First-principles data

Calculations on Ag_Ir in rhombohedral Mg2IrAl3 (space group R-3m, rhombohedral) (1 in 8) with LDA (remark: doubtful: it includes the strain energy of another functional's geometry) yield a substitution energy E_sub of 1.94 eV.

Calculations on tetragonal Gd2CoAl4Ge2 (space group I4/mmm, tetragonal) with HSE yield a theoretical VBM–CBM gap of 0.00 eV.

Calculations on a (100) slab of tetragonal ordered In0.5Al0.5Se (space group I4/mcm, tetragonal) (12.2 Å film) with LDA (remark: doubtful) yield a mean density of states in a window of roughly ±0.2 eV centred on EF of 0.155 states/eV per atom.

With PET-OMat-S (machine-learned potential), we obtain for Mg substituting for Pd in PdNiGe (space group P4/nmm) (1 in 8) a substitution energy E_sub of 0.68 eV.

With HSE, we obtain for a (100) slab of tetragonal Ta6CrRu (space group I4/mmm, tetragonal) (8.9 Å film) a mean density of states in a window of roughly ±0.2 eV centred on EF of 0.688 states/eV per atom.

With r2SCAN+D3(BJ)-ATM, we obtain for neutral I_i in trigonal CsGeO6I (space group P312, trigonal) (27-atom cell, from the pure elements) a formation energy E_f of 2.28 eV.

Calculations on a (010) slab of monoclinic Ag5SnSe6 (space group C2/m, monoclinic) (17.3 Å film) with HSE (remark: doubtful: it includes the strain energy of another functional's geometry) yield a γ_surf of 0.39 J m⁻².

With HSE, we obtain for the (001) surface of IrSiTe (space group P21/c) (14.5 Å film) (remark: doubtful: it includes the strain energy of another functional's geometry) a γ_surf of 1.25 J m⁻².

With HSE, we obtain for a (110) film of Ta2AuAl (about 8 Å thick, with Ga for the outermost Al) a workfunction of 4.45 eV.

Calculations on NbCo4Al5 (space group P4/mmm) with r²SCAN yield a mean atomic volume of 12.3 Å3/atom.

Calculations on Hg substituting for Al (next to 6 Ni) in ZrNiCuAl (space group P-3m1) (1 in 8) with HSE yield a substitution energy E_sub of 1.74 eV.

With PBEsol+D3, we obtain for a sheet of γ′-gallium monoselenide (3 layers) an ionization energy of 5.23 eV. In the lab, GaSe (phase not stated) shows an ionisation energy of 5.4 eV.